* Rh4GaGe3 (R3, No. 146), (10-11) surface plane: PET-MAD adsorption energy of intact H2O from a machine-learned potential, with geometries optimized by the same potential -0.44 eV
* Mn3WO6 (R-3, No. 148), (01-12) surface plane: PET-MAD adsorption energy of intact H2O from a machine-learned potential, with geometries optimized by the same potential -1.62 eV
* CaHgO2 (R-3m), (01-12) surface: PET-MAD adsorption energy of intact H2O from a machine-learned potential, with geometries optimized by the same potential -0.71 eV
* Hf4N5 (I4/m, No. 87), (001) surface plane: PET-MAD adsorption energy of intact H2O from a machine-learned potential, with geometries optimized by the same potential -0.93 eV
* Cu3SbSe4 (I-42m, No. 121), (102) surface plane: PET-MAD adsorption energy of intact H2O from a machine-learned potential, with geometries optimized by the same potential -0.46 eV
* Zr4PtGa (I422), (211) surface: PET-MAD adsorption energy of intact H2O from a machine-learned potential, with geometries optimized by the same potential -1.23 eV
* Fe3PdAs8 (P2/m, No. 10), (110) surface plane: PET-MAD adsorption energy of intact H2O from a machine-learned potential, with geometries optimized by the same potential -0.45 eV
* spinel CdIn2O4 (Fd-3m), (100) surface: PET-MAD adsorption energy of intact H2O from a machine-learned potential, with geometries optimized by the same potential -1.38 eV